| Crystal | System | Theory | Remark | Core-level Zn 2p3/2 binding-energy shift (relative to the substrate's own line) [eV] |
|---|---|---|---|---|
| bare amorphous InGaZnO4 | surface Zn atom (bonded to 3 O, and to F of the adsorbate; 1.6 Å below the adsorbate-free surface's top heavy atom) beside intact adsorbed WF6, coverage 0.86 per nm² | HSE06 ΔSCF on r2SCAN+rVV10 geometries | its lab check passed, but had no case like this; one small patch, and a learned potential made the glass; partly dissociated, with a bond stretched by over 18%; a bond of the surface opens | 0.50 |